## KLaZrSnO6 (I-4), +1% biaxial strain in the (110) plane
DFT (r2SCAN) results
remark: doubtful
mean electron mass: 0.79 electron masses

## Hf3Si3N8 (R3), +3% biaxial strain in the (0001) plane
AM05 results
computed band gap: 2.67 eV